Simulation summary

formula  symmetry  system  functional  mean in-plane tensile surface stress [N/m]
Li7Ge2(100) slab  Cmmm  top layer 2 Li, then Li3Ge  r2SCAN  0.6
Ba6Te2Se3S(11-2) slab  C2/m  top layer Ba6Te2Se3S, then Ba6Te2Se3S  r2SCAN+rVV10  0.6
LaCo2As2(103) slab  I4/mmm  top layer Co, then As  r2SCAN  0.6
TaNi4Pd(100) slab  F-43m  top layer half a plane of Pd, then 2 Ni  r2SCAN  2.1
Sr3Mg2Cu2P4(0001) slab  P-3m1  top layer Mg, then P  r2SCAN  0.9
Pt5AlP(101) slab  P4/mmm  top layer half a plane of Pt, then Pt and Pt  r2SCAN  1.4
SbTeSe(100) slab  C2/m  top layer Te, then Se  r2SCAN+rVV10  0.5
BaGe7P12  R-3  (02-21) surface, ending in half a plane of Ge over P  r2SCAN  0.7
BaMgSi(001) slab  P4/nmm  top layer Ba, then Si  r2SCAN  0.8
Sr2MgBiSb  Cmc21  (010) surface, ending in Sr over Sb  r2SCAN+rVV10  -0.3
K2Te  Fm-3m  (111) surface, ending in K over Te  r2SCAN+rVV10  0.3
Sc4TiN4(101) slab  I4/m  top layer Sc, then N, Sc and N  r2SCAN  0.5